First-principles data

calcium cadmium vanadium oxide (CaCdVO$_{4}$) in Cm, No. 8 | HSE | mean electron mass: 2.23 m_e
BaS$_{3}$Si in C2/m, No. 12, at the lattice parameters of BaSiSe$_{3}$ | r²SCAN | calculated band gap: 3.3 eV
In2GeO in I-42d | GGA-PBEsol | lowest optical phonon at the zone centre (negative if imaginary): 42.30 cm⁻¹
Ba3SrGa4Si4 in P-6m2 | r²SCAN | volume: 26 Å³/atom
magnesium lutetium aluminum oxide (MgLuAlO$_{4}$) in Imma, No. 74 | GGA-PBEsol | bulk modulus: 150 GPa
CdBe3Te4 in Pmm2 | PET-OMat-S (machine-learned potential) | lowest optical phonon at the zone centre (negative if imaginary): 46.89 cm⁻¹
OTe$_{2}$Zn$_{3}$ in Cmc2$_{1}$, No. 36 | GGA-PBEsol | hole mass (harmonic mean over directions): 0.518 m_e | shear modulus (Hill average): 27.88 GPa | Young's modulus (Hill average): 73.79 GPa | highest zone-centre vibration of the computed cell: 435.2 cm⁻¹ | energy of mixing from ZnO and ZnTe in the P63mc structure: 98.93 meV/atom | Poisson's ratio (Hill average): 0.323
lithium indium aluminum selenide (Li$_{2}$InAlSe$_{4}$) in I$\bar{4}$, No. 82 | PET-OMat-S (machine-learned potential) | shear modulus (Hill average): 16.65 GPa | Young's modulus (Hill average): 42.90 GPa | elastic constant C11: 47.75 GPa | elastic constant C12: 23.44 GPa | elastic constant C13: 28.25 GPa | elastic constant C33: 49.47 GPa
Al$_{4}$Ga$_{4}$Se$_{7}$Te in P3m1, No. 156, under uniaxial strain of +2% in the [11$\bar{2}$0] direction, other dimensions fixed | r2SCAN+D3(BJ) | mean distance to the nearest neighbour: 2.468 Å | shortest distance from Ga to its first shell of neighbours: 2.423 Å | longest distance from Ga to its first shell of neighbours: 2.599 Å
lanthanum copper zinc silicide (La$_{2}$CuZnSi$_{2}$) in P$\bar{6}$m2, No. 187 | PET-OMAD-S (machine-learned potential) | lowest optical phonon at the zone centre (negative if imaginary): 78.76 cm⁻¹
barium tungsten selenide (BaWSe$_{4}$) in I4$_{1}$/amd, No. 141, +2% biaxial strain parallel to (001), zero out-of-plane strain | r²SCAN | calculated band gap: 1.3 eV
Ni-Zn-Al compound NiZnAl in Imma, No. 74 | SOGGA (remark: doubtful: it includes the strain energy of another functional's geometry) | energy of formation: -0.3 eV/atom
La2PtGe in Amm2 | GGA-PBEsol | volume: 25 Å³/atom
cadmium copper oxide (CdCu$_{3}$O$_{4}$) in R3m, No. 160 | GGA-PBEsol | energy of formation: -0.5 eV/atom
Ag$_{2}$Ga$_{2}$Mg$_{2}$S$_{5}$Se in P1, No. 1 | r2SCAN+D3(BJ) (remark: doubtful) | hole mass (harmonic mean over directions): 1.115 m_e
barium hafnium sulfide (Ba$_{2}$HfS$_{4}$) in I4/mmm, No. 139 | PBE0 | calculated band gap: 2.3 eV
Pt2Ag5 in C2/m | r2SCAN+rVV10 | density of states within about 0.2 eV of the Fermi level: 0.296 states/eV per atom
barium strontium platinum iodide (Ba$_{3}$SrPt$_{2}$I$_{2}$) in Pm, No. 6 | GGA-PBEsol | bulk modulus: 31 GPa
barium gold phosphide (BaAu$_{2}$P$_{4}$) in I4/mmm, No. 139 | r²SCAN | density: 7.152 g/cm³ | mean distance to the nearest neighbour: 2.501 Å | lattice constant a: 6.487 Å | lattice constant c: 7.229 Å | mean distance from the Au site to its 4 nearest neighbours: 2.455 Å
beryllium zinc telluride (BeZn$_{3}$Te$_{4}$) in I$\bar{4}$2m, No. 121 | GGA-PBEsol (remark: without LO-TO splitting) | top optical phonon: 444 cm-1
Ga$_{4}$InP$_{2}$Sb$_{3}$ in I$\bar{4}$m2, No. 119 | r²SCAN | energy of formation: -0.3 eV/atom
AsGeMgO$_{8}$Sb in Cm, No. 8 | vdW-DF-cx (remark: doubtful) | hole mass (harmonic mean over directions): 1.403 m_e
indium aluminum oxide (InAlO$_{3}$) in R32, No. 155 | HSE06+BSE | refractive index at 589 nm with excitons: 1.993
NbRhNi in I4mm, on the lattice of NbRhAu | GGA-PBEsol | resistivity times mean free path, ρλ (in the basal plane): 12.20 10⁻¹⁶ Ω m² | resistivity times mean free path, ρλ (along c): 21.47 10⁻¹⁶ Ω m²
Sc$_{2}$Se$_{2}$Te in Immm, No. 71, (100) in-plane biaxial strain of +0.5% | AM05 | volume: 26 Å³/atom
bismuth scandium telluride (BiSc$_{3}$Te$_{6}$) in R3m, No. 160 | r2SCAN+rVV10 | lowest optical phonon at the zone centre (negative if imaginary): 16.47 cm⁻¹
La-Ag-Al compound LaAg$_{2}$Al$_{2}$ in I4/mmm, No. 139, ε_[110] = +3%, uniaxial | r²SCAN | lattice constant a: 4.585 Å | lattice constant c: 10.34 Å | density: 6.250 g/cm³ | mean distance to the nearest neighbour: 2.766 Å | shortest distance from La to its first shell of neighbours: 3.429 Å | longest distance from La to its first shell of neighbours: 3.542 Å
potassium fluoride (KF$_{3}$) in R$\bar{3}$m, No. 166 | GGA-PBEsol | volume: 15 Å³/atom
Ge$_{4}$SiSn in Imm2, No. 44, at 3 gigapascals | GGA-PBEsol (remark: doubtful: the gap is so narrow that the bands may be crossed or inverted) | calculated band gap: 0.0 eV
ordered Sc$_{0.625}$Ga$_{0.375}$N in Pmmm, No. 47 | OFR2 | volume: 11 Å³/atom
lithium lead iodide (Li$_{2}$PbI$_{4}$) in C2/m, No. 12 | r²SCAN | calculated band gap: 3.0 eV
Sr2GaTaO6 in I4/m | r2SCAN+rVV10 (remark: doubtful: it includes the strain energy of another functional's geometry) | energy of formation: -3.1 eV/atom